We ran HSE06//r2SCAN+rVV10 on a rearranged OH-bearing amorphous SiO₂ surface at an adsorbed HF coverage of 2.8 nm⁻² (surface area of 1.45 nm² per cell) (remark: a rebuilt layer, which a real surface needn't reach; one patch of a glass that a learned potential made) and found that its LUMO energy of the top half of the slab with respect to the vacuum level is -1.86 eV.
We ran r2SCAN+rVV10 on a rearranged form of amorphous Al2O3 with OH, after replacing 0.9 OH per nm² by F (1.11 nm² cell) (remark: a rebuilt layer, which a real surface needn't reach; one patch of a glass that a learned potential made) and found that its LUMO energy of the top half of the slab with respect to the vacuum level is -2.21 eV.